Relaxed structures from a DFT study of N on C's site next to a vacancy of C in SiC (F-43m); 3C polytype

They can include metastable forms, forms that only their symmetry keeps from distorting, and reference structures, such as a clean host or a free molecule. Many lattices were held, and may come from another functional. Learned potentials proposed many of the starting structures, and made any amorphous part.

A supercell with the defect (43 C, 1 N and 45 Si atoms, net moment 1 μB), relaxed in r2SCAN:
89
Lattice="6.535 6.535 -4.3567 -6.535 4.3567 -6.535 -6.535 4.3567 6.535" pbc="T T T"
C -1.099 9.772 -9.77
Si 0.003 8.709 -8.668
Si -2.189 10.887 -8.71
C -1.091 7.618 -7.622
C -3.268 9.803 -7.627
N 0.959 9.687 -7.502
Si -4.196 6.515 -6.52
Si -0.007 6.532 -6.523
Si -2.156 8.745 -6.535
Si 2.13 8.719 -6.531
Si -4.36 10.891 -6.539
Si 0.007 10.855 -6.521
C -5.447 9.806 -5.453
C -5.44 14.137 -5.481
C -1.097 5.444 -5.446
C 1.08 7.618 -5.428
C -3.206 7.699 -5.446
C -1.081 9.818 -5.424
C -3.279 11.976 -5.44
Si -4.542 4.862 -4.852
Si -2.178 6.559 -4.362
Si -4.347 8.726 -4.363
Si -6.523 10.902 -4.361
Si -4.362 13.084 -4.363
Si -6.504 6.486 -4.261
Si 2.171 6.525 -4.346
Si -0.005 8.715 -4.34
Si -2.187 10.9 -4.347
Si -6.512 15.154 -4.325
C -1.104 3.269 -3.264
C 1.087 5.424 -3.258
C -3.339 5.489 -3.342
C -1.085 7.624 -3.253
C 3.263 7.623 -3.268
C -7.599 9.806 -3.288
C -3.273 9.81 -3.257
C 1.08 9.814 -3.26
C -7.634 5.406 -3.236
C -5.436 7.652 -3.248
C -5.443 12.005 -3.247
Si 0.006 2.17 -2.162
Si 2.185 4.333 -2.164
Si -2.239 4.363 -2.235
Si -8.718 6.523 -2.165
Si -4.355 6.543 -2.186
Si -0.007 6.518 -2.177
Si -6.532 8.729 -2.174
Si -2.185 8.714 -2.174
Si 2.172 8.713 -2.179
Si -8.688 10.895 -2.214
Si -4.36 10.898 -2.169
C -9.739 9.801 -1.17
C -1.058 1.075 -1.051
C 1.111 3.222 -1.051
C -3.293 3.265 -1.109
C -5.439 5.43 -1.106
C -1.11 5.422 -1.103
C -7.615 7.619 -1.099
C -3.267 7.621 -1.081
C 1.082 7.616 -1.097
C -5.445 9.81 -1.077
C -1.104 9.815 -1.091
C -3.295 12.015 -1.082
Si -2.176 2.166 -0.001
Si 0.008 4.329 0.001
Si -4.357 4.354 0.002
Si -6.539 6.53 -0.008
Si -2.175 6.524 -0.002
Si -8.714 8.721 -0.027
Si -4.356 8.711 0.004
Si -0.011 8.709 -0.02
Si -2.181 10.902 0.011
C -9.88 7.708 1.045
C -1.052 3.213 1.097
C -3.255 5.428 1.092
C -7.658 5.48 1.094
C -5.445 7.614 1.085
C -1.087 7.625 1.085
C -3.266 9.806 1.095
Si -2.154 4.336 2.183
Si -6.556 4.377 2.178
Si -4.354 6.525 2.177
Si -8.777 6.602 2.171
Si -6.543 8.705 2.178
Si -2.183 8.704 2.179
C -3.258 3.253 3.263
C -5.45 5.446 3.266
C -3.268 7.619 3.258
Si -4.345 4.359 4.341

A supercell with the defect (43 C, 1 N and 45 Si atoms, net moment 1 μB), relaxed in HSE06:
89
Lattice="6.535 6.535 -4.3567 -6.535 4.3567 -6.535 -6.535 4.3567 6.535" pbc="T T T"
C -1.099 9.773 -9.77
Si 0.004 8.711 -8.667
Si -2.189 10.887 -8.711
C -1.09 7.619 -7.622
C -3.268 9.804 -7.627
N 0.96 9.687 -7.502
Si -4.193 6.516 -6.521
Si -0.008 6.532 -6.523
Si -2.155 8.746 -6.536
Si 2.127 8.719 -6.531
Si -4.36 10.892 -6.539
Si 0.009 10.854 -6.522
C -5.447 9.806 -5.453
C -5.44 14.138 -5.482
C -1.098 5.444 -5.446
C 1.079 7.617 -5.427
C -3.205 7.7 -5.447
C -1.08 9.818 -5.424
C -3.28 11.977 -5.439
Si -4.533 4.861 -4.849
Si -2.179 6.559 -4.362
Si -4.347 8.726 -4.364
Si -6.523 10.903 -4.361
Si -4.363 13.085 -4.363
Si -6.505 6.486 -4.259
Si 2.171 6.525 -4.345
Si -0.005 8.714 -4.34
Si -2.187 10.901 -4.347
Si -6.514 15.152 -4.328
C -1.105 3.269 -3.264
C 1.087 5.423 -3.258
C -3.341 5.487 -3.344
C -1.086 7.624 -3.253
C 3.263 7.623 -3.268
C -7.599 9.806 -3.289
C -3.273 9.81 -3.258
C 1.08 9.814 -3.26
C -7.634 5.406 -3.235
C -5.436 7.652 -3.248
C -5.443 12.006 -3.247
Si 0.006 2.17 -2.162
Si 2.185 4.333 -2.163
Si -2.239 4.364 -2.235
Si -8.718 6.523 -2.164
Si -4.356 6.544 -2.186
Si -0.007 6.517 -2.177
Si -6.532 8.729 -2.174
Si -2.186 8.713 -2.174
Si 2.171 8.713 -2.179
Si -8.687 10.896 -2.216
Si -4.36 10.898 -2.17
C -9.738 9.802 -1.171
C -1.058 1.074 -1.051
C -3.293 3.265 -1.109
C -5.438 5.431 -1.106
C -1.11 5.421 -1.103
C -7.615 7.62 -1.098
C -3.267 7.621 -1.081
C 1.082 7.616 -1.098
C -5.445 9.81 -1.077
C -1.105 9.816 -1.092
C -3.295 12.016 -1.082
C 1.112 3.22 -1.049
Si -2.177 2.166 -0.002
Si 0.008 4.329 0.002
Si -4.357 4.354 0.003
Si -6.54 6.53 -0.008
Si -2.175 6.524 -0.002
Si -8.714 8.722 -0.027
Si -4.356 8.711 0.004
Si -0.011 8.71 -0.021
Si -2.181 10.903 0.011
C -9.883 7.711 1.047
C -1.051 3.211 1.098
C -3.254 5.427 1.092
C -7.659 5.481 1.094
C -5.446 7.614 1.085
C -1.087 7.625 1.085
C -3.266 9.806 1.095
Si -2.153 4.335 2.183
Si -6.556 4.377 2.178
Si -4.354 6.525 2.176
Si -8.778 6.602 2.17
Si -6.543 8.704 2.178
Si -2.183 8.704 2.179
C -3.258 3.253 3.263
C -5.451 5.446 3.265
C -3.269 7.619 3.258
Si -4.345 4.359 4.341

A supercell with the defect (43 C, 1 N and 45 Si atoms, net moment 1 μB), relaxed in PBEsol:
89
Lattice="6.535 6.535 -4.3567 -6.535 4.3567 -6.535 -6.535 4.3567 6.535" pbc="T T T"
C -1.1 9.775 -9.772
Si 0.003 8.712 -8.674
Si -2.192 10.888 -8.712
C -1.089 7.621 -7.622
C -3.27 9.804 -7.628
N 0.977 9.707 -7.523
Si -4.209 6.508 -6.513
Si -0.009 6.532 -6.524
Si -2.158 8.745 -6.538
Si 2.133 8.721 -6.534
Si -4.361 10.892 -6.54
Si 0.008 10.861 -6.525
C -5.448 9.806 -5.454
C -5.44 14.14 -5.481
C -1.099 5.444 -5.446
C 1.078 7.621 -5.431
C -3.21 7.696 -5.446
C -1.079 9.819 -5.428
C -3.28 11.977 -5.44
Si -4.543 4.832 -4.821
Si -2.183 6.555 -4.363
Si -4.349 8.725 -4.364
Si -6.523 10.903 -4.361
Si -4.363 13.084 -4.363
Si -6.499 6.48 -4.27
Si 2.17 6.526 -4.347
Si -0.006 8.715 -4.342
Si -2.186 10.901 -4.349
Si -6.505 15.163 -4.319
C -1.104 3.268 -3.264
C 1.087 5.424 -3.259
C -3.344 5.479 -3.343
C -1.088 7.623 -3.255
C 3.261 7.624 -3.269
C -5.436 7.651 -3.25
C -7.6 9.807 -3.289
C -3.273 9.81 -3.259
C 1.078 9.815 -3.261
C -7.636 5.408 -3.239
C -5.443 12.006 -3.248
Si 0.005 2.171 -2.162
Si 2.183 4.332 -2.162
Si -2.239 4.364 -2.234
Si -8.719 6.525 -2.166
Si -4.356 6.544 -2.186
Si -0.008 6.518 -2.178
Si -6.534 8.729 -2.174
Si -2.186 8.714 -2.175
Si 2.17 8.714 -2.179
Si -8.689 10.898 -2.214
Si -4.359 10.897 -2.17
C -9.743 9.802 -1.167
C -3.292 3.265 -1.109
C -5.439 5.432 -1.106
C -1.111 5.421 -1.104
C -7.617 7.62 -1.098
C -3.266 7.621 -1.082
C 1.08 7.617 -1.098
C -5.445 9.81 -1.077
C -1.106 9.817 -1.092
C -3.292 12.015 -1.082
C -1.056 1.075 -1.049
C 1.11 3.22 -1.049
Si -2.177 2.167 -0.002
Si 0.006 4.33 0
Si -4.358 4.355 0.003
Si -6.54 6.53 -0.008
Si -2.175 6.525 -0.002
Si -8.718 8.722 -0.023
Si -4.356 8.711 0.004
Si -0.013 8.712 -0.02
Si -2.179 10.903 0.013
C -1.05 3.211 1.097
C -3.254 5.427 1.092
C -7.66 5.481 1.093
C -5.445 7.614 1.084
C -1.088 7.626 1.085
C -9.884 7.709 1.054
C -3.267 9.807 1.094
Si -2.153 4.334 2.183
Si -6.557 4.378 2.177
Si -4.354 6.525 2.176
Si -8.777 6.601 2.17
Si -6.543 8.704 2.177
Si -2.184 8.706 2.178
C -3.259 3.254 3.262
C -5.451 5.446 3.265
C -3.27 7.62 3.258
Si -4.345 4.359 4.341

A supercell with the defect (43 C, 1 N and 45 Si atoms, net moment 1 μB), relaxed in RPBE:
89
Lattice="6.535 6.535 -4.3567 -6.535 4.3567 -6.535 -6.535 4.3567 6.535" pbc="T T T"
C -1.099 9.776 -9.772
Si 0.004 8.713 -8.675
Si -2.191 10.888 -8.712
C -1.089 7.621 -7.623
C -3.271 9.804 -7.628
N 0.98 9.71 -7.526
Si -4.211 6.507 -6.512
Si -0.009 6.532 -6.525
Si -2.158 8.745 -6.538
Si 2.134 8.72 -6.533
Si -4.361 10.893 -6.54
Si 0.008 10.862 -6.524
C -5.448 9.806 -5.454
C -5.44 14.141 -5.48
C -1.099 5.443 -5.446
C 1.078 7.62 -5.431
C -3.211 7.696 -5.447
C -1.08 9.818 -5.428
C -3.28 11.977 -5.441
Si -4.553 4.839 -4.83
Si -2.185 6.554 -4.363
Si -4.349 8.725 -4.364
Si -6.523 10.903 -4.361
Si -4.362 13.085 -4.363
Si -6.495 6.476 -4.273
Si 2.17 6.526 -4.346
Si -0.007 8.715 -4.342
Si -2.186 10.901 -4.349
Si -6.501 15.166 -4.314
C -1.104 3.268 -3.264
C 1.086 5.424 -3.258
C -3.346 5.478 -3.344
C -1.089 7.622 -3.255
C 3.261 7.624 -3.269
C -5.437 7.65 -3.251
C -7.6 9.806 -3.289
C -3.273 9.81 -3.259
C 1.078 9.815 -3.261
C -7.635 5.408 -3.239
C -5.442 12.005 -3.248
Si 0.005 2.171 -2.162
Si 2.183 4.332 -2.162
Si -2.24 4.364 -2.235
Si -8.718 6.525 -2.167
Si -4.356 6.543 -2.186
Si -0.009 6.518 -2.178
Si -6.534 8.728 -2.175
Si -2.186 8.713 -2.175
Si 2.17 8.714 -2.179
Si -8.689 10.898 -2.214
Si -4.359 10.897 -2.17
C -9.744 9.802 -1.167
C -3.291 3.265 -1.108
C -5.439 5.433 -1.105
C -1.112 5.421 -1.104
C -7.618 7.621 -1.097
C -3.267 7.621 -1.082
C 1.08 7.617 -1.097
C -5.445 9.809 -1.078
C -1.105 9.817 -1.092
C -3.292 12.015 -1.081
C -1.054 1.075 -1.047
C 1.11 3.22 -1.049
Si -2.176 2.167 -0.002
Si 0.006 4.33 0
Si -4.358 4.354 0.003
Si -6.54 6.531 -0.008
Si -2.175 6.524 -0.002
Si -8.719 8.722 -0.023
Si -4.356 8.711 0.004
Si -0.012 8.712 -0.019
Si -2.178 10.903 0.014
C -1.049 3.21 1.097
C -3.253 5.427 1.092
C -7.66 5.482 1.093
C -5.445 7.614 1.085
C -1.088 7.626 1.085
C -9.886 7.71 1.055
C -3.267 9.807 1.094
Si -2.152 4.333 2.183
Si -6.557 4.378 2.177
Si -4.354 6.525 2.176
Si -8.777 6.602 2.17
Si -6.543 8.704 2.178
Si -2.183 8.707 2.178
C -3.259 3.254 3.262
C -5.451 5.446 3.265
C -3.269 7.621 3.258
Si -4.346 4.36 4.341
